DFT results

Formula	Space group	Theory	Result
intermetallic Sr$_2$Rh$_4$ZnSn$_3$	#115	DFT (r2SCAN)	total DOS at the Fermi energy calculated with SOC 0.44 per eV per atom
Ba2PdPt4Sn3	P-4m2	DFT (r2SCAN)	total DOS at the Fermi energy calculated with SOC 0.54 per eV per atom
intermetallic Ni$_5$Pt$_2$Cu	#139	DFT (r2SCAN)	total DOS at the Fermi energy calculated with SOC 1.15 per eV per atom; cohesive energy per atom with spin-orbit coupling (SOC) 4.63 eV per atom
intermetallic CuAu$_4$	#12	DFT (r2SCAN)	total DOS at the Fermi energy calculated with SOC 0.27 per eV per atom
ReMnIr6	P4/mmm	DFT (r2SCAN)	total DOS at the Fermi energy calculated with SOC 0.63 per eV per atom
LaMg2Pt4Al	R-3m	DFT (r2SCAN)	total DOS at the Fermi energy calculated with SOC 0.49 per eV per atom; cohesive energy per atom with spin-orbit coupling (SOC) 4.90 eV per atom
cesium silver vanadium telluride Cs$_2$Ag$_2$VTe$_4$	#21	r2SCAN+rVV10	total DOS at the Fermi energy calculated with SOC 0.23 per eV per atom
Sc2WMn5B2	P4/mbm	DFT (r2SCAN)	total DOS at the Fermi energy calculated with SOC 0.50 per eV per atom; cohesive energy per atom with spin-orbit coupling (SOC) 4.63 eV per atom
intermetallic Ca$_8$ZnSn$_2$	#12	DFT (r2SCAN)	total DOS at the Fermi energy calculated with SOC 0.41 per eV per atom
intermetallic Mn$_2$CoIr	#119	DFT (r2SCAN)	total DOS at the Fermi energy calculated with SOC 0.65 per eV per atom; cohesive energy per atom with spin-orbit coupling (SOC) 4.62 eV per atom
Sc$_4$SnSbN$_2$	#187	DFT (r2SCAN)	total DOS at the Fermi energy calculated with SOC 0.52 per eV per atom
intermetallic La$_6$Pd$_5$Pt	#71	DFT (r2SCAN)	total DOS at the Fermi energy calculated with SOC 0.77 per eV per atom
barium bismuth oxide Ba$_8$Bi$_{10}$O$_{27}$	#148	DFT (r2SCAN)	total DOS at the Fermi energy calculated with SOC 0.07 per eV per atom
Mg2Ir2Al	Immm	DFT (r2SCAN)	total DOS at the Fermi energy calculated with SOC 0.40 per eV per atom; cohesive energy per atom with spin-orbit coupling (SOC) 4.50 eV per atom
Cs$_6$Au$_2$I$_2$Br	#12	r2SCAN+rVV10	total DOS at the Fermi energy calculated with SOC 0.07 per eV per atom
Y2PdAu	Amm2	DFT (r2SCAN)	total DOS at the Fermi energy calculated with SOC 0.56 per eV per atom
intermetallic Co$_2$NiPt$_6$	#69	DFT (r2SCAN)	total DOS at the Fermi energy calculated with SOC 0.71 per eV per atom; cohesive energy per atom with spin-orbit coupling (SOC) 5.09 eV per atom
Y3Pt7Au2	R-3m	DFT (r2SCAN)	total DOS at the Fermi energy calculated with SOC 0.58 per eV per atom
intermetallic Pt$_4$Cu$_3$	#12	DFT (r2SCAN)	total DOS at the Fermi energy calculated with SOC 0.65 per eV per atom; cohesive energy per atom with spin-orbit coupling (SOC) 4.73 eV per atom
Ag$_5$SbSe$_4$	#71	DFT (r2SCAN)	total DOS at the Fermi energy calculated with SOC 0.05 per eV per atom
ordered SrAu$_3$Sn$_{0.5}$Si$_{0.5}$	#59	DFT (r2SCAN)	total DOS at the Fermi energy calculated with SOC 0.35 per eV per atom
intermetallic HfCu$_2$Au	#59	DFT (r2SCAN)	total DOS at the Fermi energy calculated with SOC 0.49 per eV per atom
calcium lanthanum yttrium telluride CaLa$_2$Y$_3$Te$_6$	#12	r2SCAN+rVV10	total DOS at the Fermi energy calculated with SOC 0.56 per eV per atom
Sc2PtAuGe2	P3m1	DFT (r2SCAN)	total DOS at the Fermi energy calculated with SOC 0.28 per eV per atom
Nb4Rh3Ir	Pmmm	DFT (r2SCAN)	total DOS at the Fermi energy calculated with SOC 0.79 per eV per atom; cohesive energy per atom with spin-orbit coupling (SOC) 6.43 eV per atom
Hf$_4$SiN$_3$	#194	DFT (r2SCAN)	total DOS at the Fermi energy calculated with SOC 0.34 per eV per atom; cohesive energy per atom with spin-orbit coupling (SOC) 6.91 eV per atom
intermetallic Pd$_2$In$_2$Sn	#59	DFT (r2SCAN)	total DOS at the Fermi energy calculated with SOC 0.28 per eV per atom
ordered Mg$_{2.5}$Zn$_{0.5}$Au	#55	DFT (r2SCAN)	total DOS at the Fermi energy calculated with SOC 0.29 per eV per atom
Hf$_4$C$_2$AsTe	#187	DFT (r2SCAN)	total DOS at the Fermi energy calculated with SOC 0.29 per eV per atom
scandium platinum gallium germanide Sc$_2$Pt$_2$Ga$_3$Ge	#8	DFT (r2SCAN)	total DOS at the Fermi energy calculated with SOC 0.24 per eV per atom
Pt3Ga2	P63/mmc	DFT (r2SCAN)	total DOS at the Fermi energy calculated with SOC 0.15 per eV per atom
intermetallic Y$_2$IrCu$_3$Ga$_4$	#115	DFT (r2SCAN)	total DOS at the Fermi energy calculated with SOC 0.46 per eV per atom